Computed values

0.25 ML O(hcp)/Ru(0001)-(2×2), I atom (in HISi; bonded to Si, and to Ru of the surface) of reacted SiH2I2 (split into HISi (on O and Ru), H (on Ru) and I (on Ru)), coverage 0.99 per nm² by RPBE ΔSCF on r2SCAN+rVV10 geometries (remark: its lab check passed, but had no case like this; other products may be lower) -> I 3d5/2 XPS peak position on a Fermi-referenced binding-energy scale calibrated with one measured line 619.46 eV
Ir(111) surface with a 1/4 ML (2×2) oxygen overlayer in fcc hollow sites, I atom (bonded to 3 Ir of the surface) of reacted SiH2I2 (split into HISi (on Ir and O), OH (with O from the slab, with no bond to the surface) and I (on Ir)), coverage 0.98 per nm² by r2SCAN ΔSCF on r2SCAN+rVV10 geometries (remark: its lab check passed, but had no case like this; other products may be lower) -> I 3d5/2 XPS peak position on a Fermi-referenced binding-energy scale calibrated with one measured line 619.36 eV